When the C2 Ge1 Si3 (100) surface (space group C2) (15.2 Å film) is calculated with PW91, the ionisation energy is 4.76 eV.
We ran DFT (PBEsol) on the In1 N3 Sc2 (001) surface (space group Immm) (19.2 Å film) and found that its ionisation energy is 3.74 eV.